hexagonal NiNb$_{4}$Se$_{8}$ (P6$_{3}$/mmc) was studied in r²SCAN, where its ρ equals 6.65 g/cc, its decomposition energy (negative if stable) equals -11 meV atom⁻¹, its cohesive energy of the solid equals 4.85 eV per atom and its D(E$_{F}$) equals 0.32 per eV per atom.
Within r2SCAN+rVV10, Ga15WSe40 (P1) is found to have a bulk elastic modulus of 19 GPa.
monoclinic Ni$_{3}$Cu$_{7}$ (C2/m) was studied in r²SCAN, where its total magnetic moment per atom equals 0.00 μB/atom.
orthorhombic ordered Mg$_{0.75}$Zn$_{0.25}$Se (Pmn2$_{1}$) was studied in r²SCAN, where its bulk elastic modulus equals 53 GPa.
Within r2SCAN+rVV10, MoIn31Sn16S16 (P2) is found to have a ρ of 5.22 g/cc, a decomposition energy (negative if stable) of 116 meV atom⁻¹, a cohesive energy of the solid of 3.26 eV per atom and a D(E$_{F}$) of 0.00 per eV per atom.
Within r2SCAN+rVV10, orthorhombic Sc$_{4}$Sb$_{3}$Se (Cmmm) is found to have a Wulff shape elongation of 1.07, a Wulff shape flatness of 1, a weighted surface energy of the Wulff shape of 0.687 J m⁻², a formation energy at a particle size of 5 nm of -1.154 eV per atom and a Wadell sphericity of the Wulff polyhedron of 0.81.
La8Ir24Ga15Al (Cmm2) was studied in r²SCAN, where its bulk elastic modulus equals 183 GPa.
Within r²SCAN, orthorhombic Nb$_{5}$InC$_{2}$ (103) (Immm) is found to have a surface energy per unit area of 2.10 J m⁻².